DFT results

r2SCAN+rVV10 predicts that Mn2GeI6 [C2/m] has an average I-site bond length (3 nearest neighbors) of 2.932 Å.